| crystal | symmetry | system | functional | result | measured |
|---|---|---|---|---|---|
| Co9 Cu1 Ru4 | P3m1, No. 156 | gold incorporated on the ruthenium sublattice (site 4 of 4), 25% Au substitution | PBEsol | lattice constant a 2.582 Å; lattice constant c 28.44 Å; mean distance from the doped site to its 12 nearest neighbours 2.664 Å; change in volume per atom 2.993 % | - |
| Mg3 S2 Te4 Zn3 | Cm, No. 8 | - | HSE06 | lattice constant a 18.54 Å; lattice constant b 4.276 Å; lattice constant c 8.609 Å | - |
| S2 Se2 Sn1 V1 | Pm, No. 6 | - | r2SCAN+D3(BJ) | lattice constant a 5.853 Å; lattice constant b 3.537 Å; lattice constant c 6.389 Å; density 4.918 g/cm³; mean distance to the nearest neighbour 2.462 Å; β of the conventional cell 90.28 ° | - |
| phosphorus | P3̄m1, No. 164 | - | rev-vdW-DF2 | lattice constant a 3.298 Å; lattice constant c 4.080 Å; density 2.676 g/cm³; mean distance to the nearest neighbour 2.274 Å; mean spacing of the layers 4.080 Å | P (P4 molecular solid): density 1.82 g/cm³ (298 K) |